First-principles data

Crystal; Space group; Case; Functional; Remark; γ_surf [J/m2]
(103)-oriented MgAl2GeN4 surface; I-42m, tetragonal; -; r2SCAN+rVV10; -; 2.8
(110)-oriented Ag2MgGeO4 surface; Pc, monoclinic; -; r²SCAN; -; 0.8
(11-21)-oriented Eu3Ge5 surface; P-62m, hexagonal; -; r²SCAN; -; 0.7
(001)-oriented L10 PtZn surface; -; -; r2SCAN+rVV10; -; 2.1
(114)-oriented Zr2Cu2Si3 surface; P4/nmm, tetragonal; -; r²SCAN; -; 1.7
(100)-oriented CsCl-type CoBe surface; -; -; r²SCAN; -; 2.4
Ca16CrSi7O32; P1; (100) surface; r²SCAN; -; 1.0
(11-22)-oriented Zr5NiSn3 surface; P63/mcm, hexagonal; spin-unpolarized; r²SCAN; perhaps lowered by a distortion; 1.5
Ti4AlC3; P63/mmc; (10-10) surface; r²SCAN; -; 2.1
Ba8ScRh7F40; P-1; (010) surface; r²SCAN; may be polar; 0.6
(021)-oriented Gd8Ga7AlO24 surface; P-1, triclinic; -; r²SCAN; -; 1.4
(210)-oriented TiTc2Sb surface; Fm-3m, cubic; -; GGA-PBEsol; -; 2.4